Computed values

When GaBP$_2$ (space group R3m) ((0001) in-plane biaxial strain of +2%) is calculated with r2SCAN, the E$_{strained}$ − E$_{unstrained}$ is 9.404 meV per atom and the average in-plane stress (tensile positive) is 4.594 GPa.